Computed values

formula; symmetry; functional; result
cubic La₃Y₂Ga₃O₁₂; Ia3̄d, cubic; r2SCAN; theoretical band gap E_g 3.74 eV
monoclinic K₂NaPaBr₈; P2/m, monoclinic; r2SCAN+rVV10; "NN Na–Br separation 2.70 Å; NN Pa–Br separation 2.70 Å; NN K–Br separation 3.09 Å"
monoclinic FeAsTe; P2₁, monoclinic; r2SCAN; "electron eff. mass (3° off the (100) normal) 2.2 mₑ; effective mass of electrons at an angle of 3° to the crystallographic c axis 3.2 mₑ; electron effective mass m_e* along the b direction 3.7 mₑ"
cubic CaCu₃Rh₄O₁₂; Im3̄, cubic; r2SCAN; avg. spin mag. moment per Rh (own + induced) 0.25 Bohr magnetons
tetragonal Ta₂Au; P4₂/mnm, tetragonal; r2SCAN; atomic volume 17.5 Å^3/atom
orthorhombic SrPtBi₂; Cmmm, orthorhombic; r2SCAN+rVV10; "NN Pt–Bi separation 2.75 Å; NN Sr–Pt separation 3.11 Å"
trigonal Ba₉Pb₃N₂; P3̄m1, trigonal; r2SCAN; DOS at the Fermi level (SOC included) 0.27 per eV per atom
tetragonal Ag₅(PO₄)Te; P4/nmm, tetragonal; r2SCAN; "valence-band hole effective mass within the ab plane 0.39 mₑ; effective mass of holes in the c direction 1.6 mₑ"
monoclinic Y₄N₂S₃; C2/m, monoclinic; r2SCAN; "shear elastic modulus 47.7 GPa; elastic modulus (E) 120 GPa; Poisson ratio (ν) 0.26; crystallographic density D_x 4.17 g/cm³; K 83.2 GPa; universal anisotropy factor A_U 0.44"
Er(OH)2Cl; P21/m; r2SCAN+rVV10; "stiffness coefficient c44 34.6 GPa; stiffness coefficient c55 18.7 GPa; stiffness coefficient c66 59.7 GPa; stiffness coefficient c15 -17.6 GPa; stiffness coefficient c25 9.8 GPa; stiffness coefficient c35 -6.6 GPa"
orthorhombic YCo₂RhB₂; Cmmm, orthorhombic; r2SCAN; "ω_p 3.12 eV; root-mean-square Fermi velocity 4.11 ×10⁵ m/s; ρ_0λ product 22.7 ×10⁻¹⁶ Ω m²; minimum plasma frequency 2.18 eV; largest principal value of ω_p 4.34 eV; electrical resistivity times electron mean free path (ρ·λ) for transport along the best axis 12.5 ×10⁻¹⁶ Ω m²"
tetragonal MgHfPt₂; P4/mmm, tetragonal; r2SCAN; ΔH_f -1.02 eV atom⁻¹